With TPSS, we obtain for BaRhTeO6 (#149) a spin polarization near the Fermi level of -96.30 % and a maximum local spin moment of 0.565 μ_B.
With GGA-PBEsol, we obtain for Co4PtPd4 (#139) a net magnetic moment μ of 1.0 μ_B/atom.